{"formula": "a-Sn0.42In0.31Ga0.27O1.71", "xc": "r²SCAN+rVV10", "remark": "a learned potential made the glass; this method failed its lab check; its conductivities tend to be low", "Allen–Feldman thermal conductivity κ_AF at T = 600 K [W/m·K]": 0.931}
{"formula": "a-Al0.44Ti0.33Si0.17La0.06O1.75", "xc": "r²SCAN+rVV10", "remark": "a learned potential made the glass; this method failed its lab check; its conductivities tend to be low", "Allen–Feldman thermal conductivity κ_AF at T = 600 K [W/m·K]": 1.32}
{"formula": "a-Ge0.27As0.27Se0.2S0.26", "xc": "r²SCAN+rVV10", "remark": "a learned potential made the glass; this method failed its lab check; its conductivities tend to be low", "Allen–Feldman thermal conductivity κ_AF at T = 100 K [W/m·K]": 0.158, "Allen–Feldman thermal conductivity κ_AF at T = 150 K [W/m·K]": 0.171, "Allen–Feldman thermal conductivity κ_AF at T = 200 K [W/m·K]": 0.176, "Allen–Feldman thermal conductivity κ_AF at T = 250 K [W/m·K]": 0.179, "Allen–Feldman thermal conductivity κ_AF at T = 400 K [W/m·K]": 0.182, "Allen–Feldman thermal conductivity κ_AF at T = 500 K [W/m·K]": 0.183}
{"formula": "a-Si0.71Ca0.29O1.71", "xc": "r²SCAN+rVV10", "remark": "a learned potential made the glass; this method failed its lab check; its conductivities tend to be low", "Allen–Feldman thermal conductivity κ_AF at T = 100 K [W/m·K]": 0.429, "Allen–Feldman thermal conductivity κ_AF at T = 150 K [W/m·K]": 0.578, "Allen–Feldman thermal conductivity κ_AF at T = 200 K [W/m·K]": 0.678, "Allen–Feldman thermal conductivity κ_AF at T = 250 K [W/m·K]": 0.748, "Allen–Feldman thermal conductivity κ_AF at T = 400 K [W/m·K]": 0.871, "Allen–Feldman thermal conductivity κ_AF at T = 500 K [W/m·K]": 0.916}
{"formula": "a-C-H-B (15 at.% H and 10 at.% B, balance C, 2.943 g/cm3)", "xc": "r²SCAN+rVV10", "remark": "a learned potential made the glass; the glass is under strong stress; this method failed its lab check; its conductivities tend to be low", "Allen–Feldman thermal conductivity κ_AF at T = 100 K [W/m·K]": 0.460, "Allen–Feldman thermal conductivity κ_AF at T = 150 K [W/m·K]": 0.898, "Allen–Feldman thermal conductivity κ_AF at T = 200 K [W/m·K]": 1.35, "Allen–Feldman thermal conductivity κ_AF at T = 250 K [W/m·K]": 1.77, "Allen–Feldman thermal conductivity κ_AF at T = 400 K [W/m·K]": 2.67, "Allen–Feldman thermal conductivity κ_AF at T = 500 K [W/m·K]": 3.04}
{"formula": "amorphous Si72Y21Al7 oxynitride with 50% N", "xc": "r²SCAN+rVV10", "remark": "a learned potential made the glass; this method failed its lab check; its conductivities tend to be low", "Allen–Feldman thermal conductivity κ_AF at T = 600 K [W/m·K]": 1.21}
{"formula": "amorphous B46Si31Zr23 oxide", "xc": "r²SCAN+rVV10", "remark": "a learned potential made the glass; this method failed its lab check; its conductivities tend to be low", "Allen–Feldman thermal conductivity κ_AF at T = 100 K [W/m·K]": 0.353, "Allen–Feldman thermal conductivity κ_AF at T = 150 K [W/m·K]": 0.464, "Allen–Feldman thermal conductivity κ_AF at T = 200 K [W/m·K]": 0.540, "Allen–Feldman thermal conductivity κ_AF at T = 250 K [W/m·K]": 0.596, "Allen–Feldman thermal conductivity κ_AF at T = 400 K [W/m·K]": 0.703, "Allen–Feldman thermal conductivity κ_AF at T = 500 K [W/m·K]": 0.746}
{"formula": "amorphous Hf50Al25La25 oxynitride with 11% N", "xc": "r²SCAN+rVV10", "remark": "a learned potential made the glass; this method failed its lab check; its conductivities tend to be low", "Allen–Feldman thermal conductivity κ_AF at T = 100 K [W/m·K]": 0.386, "Allen–Feldman thermal conductivity κ_AF at T = 150 K [W/m·K]": 0.529, "Allen–Feldman thermal conductivity κ_AF at T = 200 K [W/m·K]": 0.638, "Allen–Feldman thermal conductivity κ_AF at T = 250 K [W/m·K]": 0.717, "Allen–Feldman thermal conductivity κ_AF at T = 400 K [W/m·K]": 0.845, "Allen–Feldman thermal conductivity κ_AF at T = 500 K [W/m·K]": 0.885}
{"formula": "a-Ca0.5Si0.5O1.5", "xc": "r²SCAN+rVV10", "remark": "a learned potential made the glass; this method failed its lab check; its conductivities tend to be low", "Allen–Feldman thermal conductivity κ_AF at T = 100 K [W/m·K]": 0.470, "Allen–Feldman thermal conductivity κ_AF at T = 150 K [W/m·K]": 0.625, "Allen–Feldman thermal conductivity κ_AF at T = 200 K [W/m·K]": 0.720, "Allen–Feldman thermal conductivity κ_AF at T = 250 K [W/m·K]": 0.783, "Allen–Feldman thermal conductivity κ_AF at T = 400 K [W/m·K]": 0.885, "Allen–Feldman thermal conductivity κ_AF at T = 500 K [W/m·K]": 0.920}
{"formula": "a-Si–N (82 at.% Si and 18 at.% N, 2.577 g/cm3)", "xc": "r²SCAN+rVV10", "remark": "a learned potential made the glass; this method failed its lab check; its conductivities tend to be low", "Allen–Feldman thermal conductivity κ_AF at T = 100 K [W/m·K]": 0.447, "Allen–Feldman thermal conductivity κ_AF at T = 150 K [W/m·K]": 0.611, "Allen–Feldman thermal conductivity κ_AF at T = 200 K [W/m·K]": 0.709, "Allen–Feldman thermal conductivity κ_AF at T = 250 K [W/m·K]": 0.769, "Allen–Feldman thermal conductivity κ_AF at T = 400 K [W/m·K]": 0.850, "Allen–Feldman thermal conductivity κ_AF at T = 500 K [W/m·K]": 0.872}
{"formula": "amorphous Si34Se66", "xc": "r²SCAN+rVV10", "remark": "a learned potential made the glass; this method failed its lab check; its conductivities tend to be low", "Allen–Feldman thermal conductivity κ_AF at T = 600 K [W/m·K]": 0.182}
{"formula": "a-Ge0.15As0.1Te0.46Se0.29", "xc": "r²SCAN+rVV10", "remark": "a learned potential made the glass; this method failed its lab check; its conductivities tend to be low", "Allen–Feldman thermal conductivity κ_AF at T = 600 K [W/m·K]": 0.125}
{"formula": "a-YHfLaOxNy (Y:Hf:La = 39:38:23, O:N = 55:45)", "xc": "r²SCAN+rVV10", "remark": "a learned potential made the glass; this method failed its lab check; its conductivities tend to be low", "Allen–Feldman thermal conductivity κ_AF at T = 100 K [W/m·K]": 0.417, "Allen–Feldman thermal conductivity κ_AF at T = 150 K [W/m·K]": 0.545, "Allen–Feldman thermal conductivity κ_AF at T = 200 K [W/m·K]": 0.635, "Allen–Feldman thermal conductivity κ_AF at T = 250 K [W/m·K]": 0.697, "Allen–Feldman thermal conductivity κ_AF at T = 400 K [W/m·K]": 0.791, "Allen–Feldman thermal conductivity κ_AF at T = 500 K [W/m·K]": 0.818}
{"formula": "amorphous Al61Mg23Ca16 oxynitride with 47% N", "xc": "r²SCAN+rVV10", "remark": "a learned potential made the glass; this method failed its lab check; its conductivities tend to be low", "Allen–Feldman thermal conductivity κ_AF at T = 100 K [W/m·K]": 0.537, "Allen–Feldman thermal conductivity κ_AF at T = 150 K [W/m·K]": 0.829, "Allen–Feldman thermal conductivity κ_AF at T = 200 K [W/m·K]": 1.04, "Allen–Feldman thermal conductivity κ_AF at T = 250 K [W/m·K]": 1.19, "Allen–Feldman thermal conductivity κ_AF at T = 400 K [W/m·K]": 1.43, "Allen–Feldman thermal conductivity κ_AF at T = 500 K [W/m·K]": 1.51}
{"formula": "amorphous Si oxynitride with 40% N", "xc": "r²SCAN+rVV10", "remark": "a learned potential made the glass; this method failed its lab check; its conductivities tend to be low", "Allen–Feldman thermal conductivity κ_AF at T = 600 K [W/m·K]": 1.44}
{"formula": "a-Si0.51Ge0.25Sr0.24O1.76", "xc": "r²SCAN+rVV10", "remark": "a learned potential made the glass; this method failed its lab check; its conductivities tend to be low", "Allen–Feldman thermal conductivity κ_AF at T = 100 K [W/m·K]": 0.365, "Allen–Feldman thermal conductivity κ_AF at T = 150 K [W/m·K]": 0.470, "Allen–Feldman thermal conductivity κ_AF at T = 200 K [W/m·K]": 0.539, "Allen–Feldman thermal conductivity κ_AF at T = 250 K [W/m·K]": 0.587, "Allen–Feldman thermal conductivity κ_AF at T = 400 K [W/m·K]": 0.670, "Allen–Feldman thermal conductivity κ_AF at T = 500 K [W/m·K]": 0.700}